1. Mg substituting for In close to the interface between amorphous Al2O3 and bixbyite In2O3(001), in the bixbyite In2O3 region, d = 3.8 Å from interface 1: HISS (remark: one site in one model; a metastable level in HSE06; involves a charge at which the stack's own anions bond to each other; the same calculation in HSE06 missed its lab check) +1/0 thermodynamic transition level with respect to the VBM of bixbyite In2O3 1.73 eV